Computed values

formula  system  functional  remark  initial-state Ga 1s core-level shift (CLS) from the mean Ga binding energy in the defect-free film [eV]  initial-state Ga 1s core-level binding energy shift relative to the same atom in the defect-free structure [eV]
amorphous Ga-Zn mixed oxide with a molar Ga-to-Zn ratio of 5:1  Ga atom (bonded to 4 O; 3.30 Å from the defect) at interstitial H (charge -1; as a hydroxyl; nearest metals Zn at 2.3 Å, Ga at 2.3 Å, Ga at 2.4 Å, Ga at 2.7 Å and Ga at 3.0 Å)  r2SCAN meta-GGA  not checked against measurements; a learned potential made the glass; metals trap two of the electrons; includes a lasting rearrangement of the glass; without the cell's charged background, about 0.2 eV higher per unit of positive charge; with the core hole its sign may differ  0.14  0.06
amorphous Ga-Zn oxide (Ga:Zn = 1:1)  Ga atom (bonded to 5 O; 3.78 Å from the defect) at an O vacancy with one H 2.2 Å away (charge -1; as H on metal; the missing O was bonded to 1 Ga and 3 Zn; the metals nearest to the vacant site are Zn at 1.5 Å, Zn at 1.9 Å, Zn at 2.1 Å, Ga at 2.3 Å and Ga at 3.4 Å)  r2SCAN meta-GGA  not checked against measurements; a learned potential made the glass; the structure isn't a minimum in HSE06; metals trap two of the electrons; without the cell's charged background, about 0.2 eV higher per unit of positive charge; with the core hole its sign may differ  0.26  0.17
amorphous In-Ga-Zn oxide (In:Ga:Zn = 1:4:1)  Ga atom (bonded to 5 O; 3.61 Å from the defect) at interstitial H (charge +1; as a hydroxyl; nearest metals Ga at 2.4 Å, Zn at 2.5 Å, Ga at 3.1 Å, Ga at 3.2 Å and Ga at 3.3 Å)  r2SCAN meta-GGA  not checked against measurements; a learned potential made the glass; includes a lasting rearrangement of the glass; without the cell's charged background, about 0.2 eV higher per unit of positive charge; with the core hole its sign may differ  0.20  0.16
amorphous multicomponent oxide with In, Ga and Zn cations in a mole ratio of 2:3:1  Ga atom (bonded to 5 O; 3.47 Å from the defect) at interstitial H (charge +1; as a hydroxyl; nearest metals Ga at 2.6 Å, Ga at 2.6 Å, In at 2.7 Å, Zn at 2.8 Å and Ga at 2.8 Å)  r2SCAN meta-GGA  not checked against measurements; a learned potential made the glass; includes a lasting rearrangement of the glass; without the cell's charged background, about 0.2 eV higher per unit of positive charge; with the core hole its sign may differ  -0.23  -0.08
amorphous In-Ga mixed oxide with a molar In-to-Ga ratio of 1:5  Ga atom (bonded to 5 O; to 4 O without the defect; 3.94 Å from the defect) at interstitial H (charge +1; as a hydroxyl; nearest metals Ga at 2.4 Å, Ga at 2.6 Å, Ga at 2.9 Å, Ga at 2.9 Å and In at 3.1 Å)  r2SCAN meta-GGA  not checked against measurements; a learned potential made the glass; includes a lasting rearrangement of the glass; without the cell's charged background, about 0.2 eV higher per unit of positive charge; with the core hole its sign may differ  0.22  -0.17
amorphous multicomponent oxide with In, Ga and Zn cations in a mole ratio of 1:3:2  Ga atom (bonded to 4 O; 3.22 Å from the defect) at an O vacancy holding two H (charge 0; as two H on metals; the missing O was bonded to 1 Ga and 3 Zn; nearest metals Zn at 1.7 Å, Zn at 2.0 Å, Ga at 2.3 Å, Zn at 2.9 Å and Ga at 3.2 Å)  r2SCAN meta-GGA  not checked against measurements; a learned potential made the glass; with the core hole its sign may differ  0.21  0.09
amorphous In-Ga mixed oxide with a molar In-to-Ga ratio of 1:2  Ga atom (neighbours O at 1.84, 1.88 and 1.90 Å; H at 1.51 Å; nearest metal In at 2.85 Å; 1.51 Å from the defect) at an O vacancy holding one H (charge -1; as H on metal; the missing O was bonded to 1 In and 2 Ga; nearest metals Ga at 1.7 Å, Ga at 1.9 Å, In at 2.2 Å, In at 3.2 Å and Ga at 3.5 Å)  r2SCAN meta-GGA  not checked against measurements; a learned potential made the glass; the structure isn't a minimum in HSE06; metals trap two of the electrons, and in HSE06 such forms are almost never as stable as charge +1; without the cell's charged background, about 0.2 eV higher per unit of positive charge; with the core hole its sign may differ  -0.22  -0.08
amorphous Ga-Zn mixed oxide with a molar Ga-to-Zn ratio of 2:1  Ga atom (bonded to 4 O; 3.50 Å from the defect) at interstitial H (charge -1; as H on metal; nearest metals Ga at 1.6 Å, Zn at 1.8 Å, Zn at 3.0 Å, Ga at 3.4 Å and Ga at 3.4 Å)  r2SCAN meta-GGA  not checked against measurements; a learned potential made the glass; usually not the lowest form at this charge; without the cell's charged background, about 0.2 eV higher per unit of positive charge; with the core hole its sign may differ  -0.55  -0.08